PdYGe$_2$(001) surface in Cmcm, orthorhombic, 4.3 Å film | HSE06 (remark: doubtful: it includes the strain energy of another functional's geometry) | specific surface energy 1.08 J/m2
PtFeHf$_2$Sb$_2$ in I-42d, tetragonal, neutral Pt on the Sb site, 24-atom cell | r2SCAN | total magnetization of the cell 3 Bohr magnetons | maximum local spin moment 1.969 Bohr magnetons